Calculated properties

B2 Be1 C2 (Pm, No. 6) | DFT-r2SCAN | formation enthalpy -0.13 eV/atom